Computed values

r²SCAN+rVV10 gives CoTaTe4 (Pmn21) a rigidity modulus of 22 GPa and an E of 54 GPa.

r2SCAN gives Ni9IrGe2 (Cmmm, no. 65) a rigidity modulus of 81 GPa and an E of 216 GPa.